Computed values

formula, symmetry, system, functional, result
Al3 Cu2 Sr1, No. 63, "neutral vacant Cu site (Va_{Cu}), supercell of 24 atoms", HISS, density of electronic states g(E) within roughly 0.4 eV on either side of the Fermi level 0.224 states/eV per atom
Ba3 Bi2 Li1 Na2 Sb1, No. 38, -, vdW-DF-cx, volume 34 Å³ per atom